Calculated properties

Q: What does DD-RSH-CAM with spin-orbit coupling give for ordered Ge0.75Si0.25S2 (I-4, tetragonal)?
A: The calculated lowest direct band-to-band transition energy minus band gap in DD-RSH-CAM is 0.02 eV.

Q: What does DD-RSH-CAM with spin-orbit coupling give for Rb2SnTe4 (Pnma, orthorhombic)?
A: The calculated lowest direct band-to-band transition energy minus band gap in DD-RSH-CAM is 0.14 eV.

Q: What does DD-RSH-CAM with spin-orbit coupling give for tetragonal LaVO4 (I41/amd)?
A: The calculated lowest direct band-to-band transition energy minus band gap in DD-RSH-CAM is 0.03 eV.

Q: What does DD-RSH-CAM with spin-orbit coupling give for Be2TeSe (I-42d)?
A: The calculated lowest direct band-to-band transition energy minus band gap in DD-RSH-CAM is 0.00 eV.